Calculated properties

crystal	case	functional	remark	relative energy vs. surface O [eV]
interstitially dissolved O in the subsurface region of Ti₅Si₃(0001) terminated by Si and Ti	most favorable subsurface site in the top 2.15 Å for the most weakly adsorbed atom at a coverage of 4.2 O atoms per nm² (2 per supercell), the rest left on the surface	BEEF-vdW on rescaled rev-vdW-DF2 geometries	the same calculation in rev-vdW-DF2 missed its lab check on pure metals	-1.28